PtNi4 (space group I4/m) was studied in MACE-MPA-0 (machine-learned potential), where its volume equals 12.0 Å³/atom.
Within GW (G0W0@PBE), TiSi2O6 (space group C2) (+3.6% uniaxial strain along [010]) is found to have a calculated min. direct gap of 7.382 eV.